First-principles data

According to RPBE//rev-vdW-DF2, SiH3SiH2SiH2 adsorbed on Ru/Si-terminated CsCl-type RuSi(110) precovered with 3.1 PF3 per nm² (0.97 nm² cell) (remark: the same calculation in rev-vdW-DF2 missed its lab check on clean surfaces; an adsorbate has partly split) has a formation energy relative to SiH4(g) and H2(g) of 0.01 eV and a change in E_ads with respect to the pristine surface (positive = less strongly bound) of 1.92 eV.
At the r²SCAN+rVV10 on rev-vdW-DF2 geometries level, an ordered monolayer of the thiol C6H5F9S (R-SH → RS* + ½ H2, R = 1H,1H,2H,2H-perfluorohexyl) on bare Rh(111) (3.22 molecules per nm², 2 per cell) (remark: not checked against measurements) shows a monolayer formation energy per molecule from the uncoated substrate and the vapor (negative values favorable) of -2.71 eV and a work function Φ of the uncoated substrate of 5.24 eV.
According to r²SCAN+rVV10 on rescaled PBEsol geometries, a kink in the B step (close-packed, with a triangular microfacet) on the (111) surface of Pt (Fm-3m) (unreconstructed, from the vicinal (9 11 5) surface with kinks 6.9 Å apart and terraces 8.0 Å wide) (remark: this method missed its lab check) has a kink energy of 315 meV, an estimated mean kink–kink distance for noninteracting thermal kinks at T = 25 °C of 29000 nm, an estimated mean kink–kink distance for noninteracting thermal kinks at T = 200 °C of 310 nm and an estimated mean kink–kink distance for noninteracting thermal kinks at T = 400 °C of 32 nm.
According to HISS, an Al vacancy near the interface of Si3N4 deposited on the polar faces of Al0.25Ga0.75N (Al0.25Ga0.75N side of interface 1 (metal face (0001), against Si3N4), 3.2 Å deep, coordinated by 4 N) (remark: one site in one model; shallow levels aren't counted; a nearby site is lower; a lower state of another sort isn't counted; the defect moves or rebonds away from this site; a broken-symmetry spin state) has a stable charge state at the VBM of Al0.25Ga0.75N of 1 e and a thermodynamically stable charge state at EF = E_CBM in Al0.25Ga0.75N of -3 e.
At the r²SCAN+rVV10 level, polar orthorhombic (Pca21) ZrO2 with Er on 6.25% of the cation sites and compensating vacancies on 1.56% of the O sites ((111) film, 0% biaxial strain, Zr30Er2O63 SQS cell, homogeneous polarization switching via Pbcm with O crossing the cation planes) (remark: not checked against measurements) shows an activation barrier for ferroelectric switching of 135.3 meV per formula unit, a relative energy of the reversed state (initial state = 0, dopants not redistributed) of 2.3 meV per formula unit, a switched charge density along c divided by two (Ps) of 66.4 μC cm⁻² and a Ps along the film normal of 38.7 μC cm⁻².
According to optB88-vdW//rev-vdW-DF2, the reaction 1/2 [RuCl2(CO)3]2(g) + 7 AlH3(N(CH3)3)(g) → RuAl6(s) + AlHCl2(g) + 7 N(CH3)3(g) + 3 CO(g) + 10 H2(g) (remark: this method missed its lab check, putting depositions too far uphill) has a ΔE_elec of reaction of 0.60 eV, a ΔrG at 200 °C, pi = 1 bar for every gas of -8.20 eV, a ΔrG at 300 °C, pi = 1 bar for every gas of -9.88 eV and a ΔrG at 400 °C, pi = 1 bar for every gas of -11.58 eV.
At the r²SCAN+rVV10//rev-vdW-DF2 level, (CH3)2NNH2 adsorbed on (111)-oriented iridium after prior adsorption of 1.9 C₅H₅ groups per nm² (simulation cell of 1.61 nm² in the surface plane) (remark: the same calculation in rev-vdW-DF2 missed its lab check on clean surfaces; the layer has a lower arrangement that the search missed) shows a binding energy to the surface (negative if bound) of -1.60 eV.
At the r²SCAN+rVV10//rev-vdW-DF2 level, the AlH2* → AlH* + H* step on a θ-CuAl2(101) slab with mixed Al/Cu termination (remark: this method puts whole depositions too far uphill) shows an energy of reaction with all species adsorbed separately of -0.33 eV.
At the r²SCAN+rVV10 level, the P21/c monoclinic phase of ZrO2 with Sr dopants on 6.25% of cation sites and Ta co-dopants on 12.5% (zero external stress, random alloy modelled by one Zr26Ta4Sr2O64 SQS) (remark: not checked against measurements) shows a calculated VBM–CBM gap (counting any defect levels) of 3.95 eV.
At the LAK on r²SCAN geometries level, an O atom (bonded to 1 In and 2 Ga; 3.16 Å from the defect) at interstitial H (charge -1; as a hydroxyl; nearest metals Zn at 2.5 Å, Zn at 2.5 Å, Ga at 2.6 Å, Ga at 2.6 Å and Ga at 2.9 Å) in amorphous 1:2:1 indium-gallium-zinc oxide (remark: such values missed their lab check; a learned potential made the glass; metals trap two of the electrons, and in HSE06 such forms are almost never as stable as charge +1; includes a lasting rearrangement of the glass) shows a ¹⁷O QCC (C_Q) of 5.93 MHz.
According to r²SCAN on HSE06 geometries, a defect pair of a substitutional zirconium impurity at the aluminum site and a substitutional sulfur impurity at the nitrogen site (Zr_Al–S_N) in wurtzite AlN (charge +1, spin 1/2, about Cs symmetry, nucleus: N with 4 Al at 1.96 to 1.98 Å and 1 Zr at 2.42 Å, 2.42 Å from the atom with the most spin) (remark: in a test radical the isotropic part was over 25% off the all-electron value) has an a_iso(¹⁴N) of 0.39 MHz and a ¹⁴N anisotropic hyperfine constant b (A∥ = a + 2b) of 1.11 MHz.
According to HSE06 on r²SCAN+rVV10 geometries, perovskite BaTiO3 with 1 La_Ba and 1 Na_Ba substitutions in 8 formula units (lowest-energy arrangement identified, zero stress, space group Cm (No. 8)) (remark: not checked against measurements) has a calculated VBM–CBM gap of 3.72 eV.
At the ωB97M-V/SMD//B3LYP-D4 level, Si-Si back-bond oxidation of corner SiF-Si on an H-saturated Si10 cluster mimicking a (111) silicon face, by HO2⁻ anions in water (1 M etchant, +3 explicit H2O, multi-step oxidation) (remark: this method missed its lab check; no saddle was found, so a constrained structure stands in for it) shows an electronic energy of the Si–O bond-forming first transition state with respect to the separated reactants of -22.0 kJ mol⁻¹.
According to r²SCAN+rVV10, the removal of one surface atom as SiBr2(g) on Si(111) surface, reconstructed (2×2) with adatoms and rest atoms and initially bare, after adsorbing 5.9 HBr per square nanometre (lateral cell area of 1.53 nm²) (remark: not checked against measurements; a rebuilt layer, which a real surface needn't reach; an upper bound) has a lowest-energy removal cost among the sites examined, any ligands taken off the surface of 1.98 eV.
At the RPBE on r²SCAN geometries level, one impact of a neutral 25 eV N atom on bare monoclinic HfO2(-111) (incident along the normal, aimed at a point 0.1 Å from the highest Hf atom, on a line that passes 1.69 Å from O at the top and 0.10 Å from Hf 0.9 Å below the top, slab at 0 K, at the moment of the greatest force on the projectile) (remark: not checked against measurements; one trajectory, not a mean) shows a potential energy relative to the slab at rest and the projectile at infinity of 23.29 eV.
At the LC-ωPBE-D3(BJ)/SMD//B3LYP-D4 level, Si-N bond breaking by aqueous NH4⁺/HF2⁻ etchant in the Si nitride model cluster Si(NHSiH3)(NH2)2-NHSiH3 (extra explicit H2O: 3, etchant: 1 mol/L, preassociated, mechanism: associative) (remark: this method missed its lab check) shows a reactant-complex free energy at 25 °C, referenced to the free reactants of 7.8 kJ mol⁻¹, a free energy of the Si–F bond-forming transition state TS1 relative to the isolated reactants at 25 °C of 15.9 kJ mol⁻¹, a relative Gibbs energy of intermediate 1 (adduct, 25 °C, separated reactants = 0) of -45.3 kJ mol⁻¹, a G(TS2) − G(separated reactants) for H transfer at 25 °C of -27.0 kJ mol⁻¹, a ΔG of the second intermediate vs. separated reactants (adduct, 25 °C) of -30.8 kJ mol⁻¹ and a Gibbs energy of the third activated complex (Si-F bond forming) minus the summed Gibbs energies of the individual reactants at 25 °C of -2.0 kJ mol⁻¹.